DFT results

- otherwise unpassivated GaAs(110) surface, reaction AsH2* + H* → AsH* + H2(g) (elimination from an adsorbed fragment; the group's H leaves with the other site's H, and its As atom bonds to that site) at two bonded surface atoms (Ga-AsH2 and As-H), 1.35 nm² simulation cell: r2SCAN+rVV10 length of the new As-As bond in the product 2.51 Å